{"compound": "wurtzite AlN co-doped with Li (8.33% of cation sites) and Ti (16.7% of cation sites)", "system": "cell and ions relaxed to zero stress, single Al36Ti8Li4N48 SQS cell", "method": "hybrid DFT (HSE06)", "remark": "not checked against measurements", "a-axis length [angstrom]": 3.157, "lattice parameter c [angstrom]": 4.957}